DFT results

Formula & Symmetry & Method & Result \\
\hline
monoclinic SrCuCrS$_3$ (strontium copper chromium sulfide) & P2$_1$/m & r²SCAN & computed band gap 0.72 eV \\
Sc4NiRh2 & R-3m & r²SCAN & reflectance (450 nm) 35 %; reflectance (550 nm) 46 %; reflectance (633 nm) 57 %; reflectance (650 nm) 58 % \\
orthorhombic RuOBrCl & Imm2 & r2SCAN+rVV10 shifted to the HSE06 gap & refractive index at 589 nm (along a) 2.81; refractive index at 589 nm (along b) 15; refractive index at 589 nm (along c) 2.63 \\
CuCrTiS4 & Pnma & r²SCAN & net moment 0.00 μB/atom \\
BiIrBr6 & C2 & r2SCAN+rVV10 & energy above hull 34 meV/atom; cohesive energy 2.95 eV/atom; density 5.90 g/cm³; formation energy with spin-orbit coupling -0.524 eV/atom \\
monoclinic Ni$_4$RhCu$_3$ intermetallic & P2/c & r²SCAN & plasma frequency 4.49 eV; rms Fermi velocity 3.17 ×10⁵ m/s; resistivity times mean free path 11.1 ×10⁻¹⁶ Ω m²; lowest plasma frequency 4.35 eV; highest plasma frequency 4.73 eV; resistivity times mean free path along best axis 9.27 ×10⁻¹⁶ Ω m² \\
cubic BaPt$_4$Bi$_{12}$ intermetallic & Im$\bar{3}$ & r2SCAN+rVV10 & volume 29.0 Å³/atom \\
orthorhombic Ca$_2$CuRhN$_2$ (calcium copper rhodium nitride) & Pmmm & r²SCAN & electrons per atom (filled shells, Cu 3d) 9.5; band centre from the Fermi level (filled shells, Cu 3d) -2.95 eV; electrons per atom (filled shells, Rh 4d) 8.0; band centre from the Fermi level (filled shells, Rh 4d) -2.49 eV; electrons per atom (filled shells, N 2p) 4.5; band centre from the Fermi level (filled shells, N 2p) -3.68 eV \\
cubic Ba$_4$NpZr$_3$O$_{12}$ (barium neptunium zirconium oxide) & Im$\bar{3}$m & r²SCAN & volume 15.5 Å³/atom \\
tetragonal CaGa$_2$Al$_2$ intermetallic & I4/mmm & r²SCAN & permittivity at 633 nm (ε1) 17; permittivity at 633 nm (ε2) 26 \\
monoclinic Na$_3$La$_2$CeS$_6$ (sodium lanthanum cerium sulfide) & C2/m & r2SCAN+rVV10 & mean Bader charge (Na) 0.86 e; mean Bader charge (La) 1.91 e; mean Bader charge (Ce) 1.87 e; mean Bader charge (S) -1.38 e \\
tetragonal La$_2$Pd$_4$SnGe$_3$ (lanthanum palladium tin germanide) & P$\bar{4}$m2 & r²SCAN & width of hyperbolic range 0.00 eV; mean interband ε2 from 800 to 2500 nm 29 \\
C8H16Au2N8Ni & C2/m & r2SCAN+rVV10 & bulk over shear modulus 2.63; longitudinal sound speed 2.75 km/s; transverse sound speed 1.38 km/s; mean sound speed 1.55 km/s; Debye temperature 213 K; minimum lattice thermal conductivity 0.66 W/(m K) \\
monoclinic Fr$_2$SiTe$_3$ & C2/m & r2SCAN+rVV10 & volume 45.2 Å³/atom \\
monoclinic AgScF$_4$ (silver scandium fluoride) & P2$_1$/c & r²SCAN & field gradient Vzz (Ag) 11.9 ×10²¹ V/m²; field gradient's asymmetry (Ag) 0.51; field gradient Vzz (Sc) -3.97 ×10²¹ V/m²; field gradient's asymmetry (Sc) 0.14; quadrupole coupling size (Sc) 21.1 MHz; highest NQR line (Sc) 4.52 MHz \\
orthorhombic Fe$_5$Ga$_2$B$_2$ (iron gallium boride) & Cmce & r²SCAN & mean Bader basin volume (Fe) 10.5 Å³; mean Bader basin volume (Ga) 14.7 Å³; mean Bader basin volume (B) 7.9 Å³ \\
SrCaMn2O6 & I-42m & r2SCAN+U & computed band gap 1.08 eV \\
Ti(N3)Cl3 & P-1 & r2SCAN+rVV10 & gap slope with pressure -46.0 meV/GPa; computed gap slope with log volume 0.54 eV; computed least direct gap slope with log volume 0.55 eV; hydrostatic bulk modulus 11.8 GPa \\
orthorhombic La$_3$Pd$_2$Sn$_3$ intermetallic & Cmcm & r²SCAN & interband ε2 (3 eV) 12; interband ε2 (5 eV) 8.5 \\
cubic AlHf$_4$S$_8$ (aluminum hafnium sulfide) & F$\bar{4}$3m & r²SCAN & unscreened plasma energy of free electrons 2.28 eV; lowest plasmon 20.24 eV; sunlight absorbed by an opaque piece 71 %; daylight through a 10 nm film 83 %; mean interband ε2 from 800 to 2500 nm 8.4 \\
monoclinic Hg$_3$O$_2$Cl$_2$ & P2$_1$/c & r2SCAN with spin–orbit coupling & r2SCAN gap with the coupling 0.52 eV \\
orthorhombic ZrAg$_2$ intermetallic & Cmcm & r²SCAN & electrons per atom (filled shells, Zr 4d) 3.2; band centre from the Fermi level (filled shells, Zr 4d) -2.18 eV; electrons per atom (filled shells, Ag 4d) 9.7; band centre from the Fermi level (filled shells, Ag 4d) -5.52 eV \\
orthorhombic NdNiSi$_2$ (neodymium nickel silicide) & Cmcm & r²SCAN & mean interband ε2 from 800 to 2500 nm 19 \\
monoclinic Ni$_3$RuB$_2$ (nickel ruthenium boride) & C2/m & r²SCAN & interband ε2 (0.5 eV) 103; interband ε2 (0.75 eV) 65; interband ε2 (1 eV) 54; interband ε2 (1.25 eV) 41; interband ε2 (1.5 eV) 31; interband ε2 (2 eV) 16 \\
tetragonal Cu$_6$TiNbSe$_8$ (copper titanium niobium selenide) & P$\bar{4}$2m & r²SCAN & volume 22.6 Å³/atom \\
TlBiVCl6 & P-31c & r2SCAN+U+rVV10 & quadrupole coupling size (Cl) 16.3 MHz; highest NQR line (Cl) 8.76 MHz \\
hexagonal CaZn$_2$Al$_3$ intermetallic & P6/mmm & r²SCAN & energy of formation -0.22 eV/atom \\
tetragonal LaRuGa intermetallic & P4/nmm & r²SCAN & resistivity times mean free path along worst axis 40.1 ×10⁻¹⁶ Ω m² \\
Sr3Ag4Ga2 & C2/m & r²SCAN & width of hyperbolic range 0.00 eV; mean interband ε2 from 800 to 2500 nm 41 \\
Rb2ScNp3O12 & R-3m & HSE06 & computed band gap 0.00 eV \\
CsScGeTe3 & P21/m & r2SCAN+rVV10 & mean Bader basin volume (Cs) 38.5 Å³; mean Bader basin volume (Sc) 11.8 Å³; mean Bader basin volume (Ge) 21.5 Å³; mean Bader basin volume (Te) 45.2 Å³ \\
rhombohedral scandium bromide & R$\bar{3}$ & r2SCAN+rVV10 & mean electron mass 3.90 m_e \\